According to DFT (r2SCAN), H₅IrY in Immm has a volume-specific absorption cross-section σ_abs/V of a small sphere in H₂O (400–700 nm) of 17 μm²/μm³ and a volume-specific absorption cross-section σ_abs/V of a small sphere in H₂O (700–1350 nm) of 2.0 μm²/μm³.